Mg2MnSnO6 in P-1 by r2SCAN+U+rVV10 (remark: the magnetic order is undecided) -> maximum magnetic moment on an individual atom 2.64 Bohr magnetons, magnetisation μ_0M 0.00 T, energy advantage of parallel spin alignment over the best alternative arrangement 0.0 meV per magnetic atom
Au2TaF3 in Cm by r2SCAN meta-GGA (remark: the magnetic order is undecided) -> maximum magnetic moment on an individual atom 0.16 Bohr magnetons, magnetisation μ_0M 0.02 T, abs((N_↑ − N_↓)/(N_↑ + N_↓)) at E_F 19 %
ZrTaV2Se6 in R-3 by r2SCAN+rVV10 -> maximum magnetic moment on an individual atom 2.13 Bohr magnetons, magnetisation μ_0M 0.00 T, abs((N_↑ − N_↓)/(N_↑ + N_↓)) at E_F 0.00 %, energy advantage of parallel spin alignment over the best alternative arrangement -84 meV per magnetic atom
LuCu6O8 in Pm-3 by r2SCAN+U (remark: the magnetic order is undecided) -> maximum magnetic moment on an individual atom 0.58 Bohr magnetons, magnetisation μ_0M 0.00 T, abs((N_↑ − N_↓)/(N_↑ + N_↓)) at E_F 0.00 %, energy advantage of parallel spin alignment over the best alternative arrangement -26 meV per magnetic atom
CoInTeO5 in P1 by r2SCAN+U+rVV10 -> maximum magnetic moment on an individual atom 2.59 Bohr magnetons, magnetisation μ_0M 0.00 T, energy advantage of parallel spin alignment over the best alternative arrangement -13 meV per magnetic atom
FePd2Au in P4/mmm by r2SCAN meta-GGA -> maximum magnetic moment on an individual atom 3.57 Bohr magnetons, magnetisation μ_0M 0.00 T, abs((N_↑ − N_↓)/(N_↑ + N_↓)) at E_F 0.00 %, energy advantage of parallel spin alignment over the best alternative arrangement -74 meV per magnetic atom
MnP2 in Pnnm by r2SCAN+rVV10 -> maximum magnetic moment on an individual atom 1.61 Bohr magnetons, magnetisation μ_0M 0.00 T, abs((N_↑ − N_↓)/(N_↑ + N_↓)) at E_F 0.00 %, energy advantage of parallel spin alignment over the best alternative arrangement -41.8 meV per magnetic atom
Ca4TiO5 in C2/m by r2SCAN+U -> maximum magnetic moment on an individual atom 1.32 Bohr magnetons, magnetisation μ_0M 0.00 T, energy advantage of parallel spin alignment over the best alternative arrangement -26 meV per magnetic atom
K4FeTe3 in P213 by r2SCAN+rVV10 -> maximum magnetic moment on an individual atom 3.28 Bohr magnetons, magnetisation μ_0M 0.00 T, energy advantage of parallel spin alignment over the best alternative arrangement -2 meV per magnetic atom
Mn2Pd in Cmcm by r2SCAN+rVV10 -> maximum magnetic moment on an individual atom 3.94 Bohr magnetons, magnetisation μ_0M 0.00 T, abs((N_↑ − N_↓)/(N_↑ + N_↓)) at E_F 0.00 %, energy advantage of parallel spin alignment over the best alternative arrangement -246.9 meV per magnetic atom
antiperovskite Mn3RhN in Pm-3m by r2SCAN meta-GGA -> maximum magnetic moment on an individual atom 3.17 Bohr magnetons, magnetisation μ_0M 0.00 T, abs((N_↑ − N_↓)/(N_↑ + N_↓)) at E_F 0.00 %, energy advantage of parallel spin alignment over the best alternative arrangement -193 meV per magnetic atom
TiSbTe4 in P3 by r2SCAN+rVV10 (remark: the magnetic order is undecided) -> maximum magnetic moment on an individual atom 0.08 Bohr magnetons, magnetisation μ_0M 0.00 T, abs((N_↑ − N_↓)/(N_↑ + N_↓)) at E_F 5 %, energy advantage of parallel spin alignment over the best alternative arrangement 0.0 meV per magnetic atom